## CuAu-I ordered InGaAs2 (space group P-4m2), silver dopant on a gallium site (Ag(Ga)), In and Ga in alternate (001) planes (the real alloy is mostly random), charge 0, atom: Ga with 4 As at 2.42 to 2.49 Å, 4.3 Å from the defect
r2SCAN results
remark: the ground state's spin is unsure
ground-state Bader charge of Ga: 0.67 e
Bader charge difference Δq of Ga (defective minus pristine crystal): -0.01 e

## GaN, platinum interstitial defect (Pt(i)), charge +4
r2SCAN results
Ga Bader charge averaged over 2 atoms located 3.7 Å from the center of the defect: 1.64 e
Bader charge on a single N atom at 3.8 Å from the defect centre: -1.60 e